{"compound": "(110)-oriented Mg₃Sc₄Al surface", "space_group": "P4/mmm", "system": "7.4 Å thick", "method": "LDA", "electron work function [eV]": 3.35}
{"compound": "RbKBrI", "space_group": "P4/mmm", "system": "Te substituting for I, 1 in 8", "method": "PBEsol", "cell spin magnetic moment [μB]": 0.998, "maximum local spin moment [μB]": 0.423}